Calculated properties

atomic H overlayer on the mixed Ni–Si-terminated (010) facet of NiSi, b < a < c, 10.4×10¹⁴ H atoms/cm² by rev-vdW-DF2 (remark: this method missed its lab check on pure metals) -> average adsorption energy per H atom with respect to ½ H2(g), negative for exothermic adsorption -0.35 eV